When the (110) surface plane of tetragonal Fe-Co-Pt compound FeCo2Pt in P4mm (thickness t = 5.6 Å) is calculated with HSE06 hybrid DFT, the work function is 4.7 eV.
When monoclinic Ta3Te2Se4 in Cm is calculated with r²SCAN+D3(BJ), the bulk modulus is 38 GPa.
We ran DD-r²SCANH on an aluminum dopant on a germanium site (Al_{Ge}) in tetragonal GeO2 (germanium(IV) oxide) in I-4 (site fraction 1/12) and found that its calculated energy gap between occupied and unoccupied states is 4.665 eV, its total magnetic moment per cell is 1 μ_B and its maximum atom-resolved spin moment is 0.476 μ_B.
When Ge substituting for Sb (site 2 of 2) in GaAl3P2Sb2 in Cm (1 in 12) is calculated with r2SCAN meta-GGA, the unit cell dimension a is 13.59 angstrom, the unit-cell edge length b is 4.056 angstrom, the cell parameter along the c axis is 7.150 angstrom, the average bond length at the dopant site (4 nearest neighbors) is 2.460 angstrom and the ΔV/V (per-atom volumes) is -1.025 %.
When a lutetium dopant on an yttrium site (Lu_{Y}) in rhombohedral Mg-Y-Cu compound Mg3Y2Cu in R-3m (site fraction 1/8) is calculated with r²SCAN+SOC, the ΔE_sub is 0.1 eV.
We ran HSE06 hybrid DFT on the (100) surface of ZrMoN in P4/nmm (8.0 Å film) and found that its work function is 3.1 eV.
We ran HISS on the (10-10) surface plane of rhombohedral platinum palladium telluride (PtPd2Te6) in R-3 (thickness t = 8.1 Å) and found that its calculated energy gap is 0.0 eV.
We ran MACE-MPA-0 (machine-learned potential) on monoclinic Ti-Ta-W-Mo compound Ti2TaW2Mo4 in C2/m and found that its bulk modulus is 255 GPa.
We ran DFT (PBEsol) on a neutral zinc-on-scandium antisite defect (Zn_{Sc}) in cubic Sc-Rh-Ni-Zn compound ScRhNiZn in F-43m (32-atom cell, chemical potentials of the pure elements) and found that its E_f is 0.8 eV.
When tetragonal barium strontium lanthanum fluoride (BaSrLa2F10) in I4/mmm is calculated with PBEsol+D3 (remark: doubtful: it includes the strain energy of another functional's geometry), the E_f is -4.2 eV atom⁻¹.
When a neutral gallium-on-indium antisite defect (Ga_{In}) (site 1 of 2) in tetragonal ordered In0.75Ga0.25P in I-42m (32-atom cell, chemical potentials of the pure elements) is calculated with DFT (PBEsol), the E_f is -0.2 eV.
When monoclinic Au-In-Sn compound Au8InSn2 in C2/m is calculated with DFT (PBEsol), the near-Fermi-level density of states (DOS, window half-width ≈ 0.4 eV) is 0.337 states/eV per atom.